First-principles data

zirconium dibromide (ZrBr$_{2}$) [#160] by optB86b-vdW -> atomic volume 24.7 Å3/atom
K3NaO2 [Ibam] by DFT (PBE) -> formation energy from the elements -1.02 eV atom⁻¹